{"compound": "hexagonal La2O3", "space_group": "P-3m1", "system": "Al on La's site next to Sr on La's site, charge -1, C1 but nearly Cs symmetry", "method": "RPBE at r2SCAN's lattice", "average Al–O bond length over 4 bonds to the defect Al [Å]": 1.812}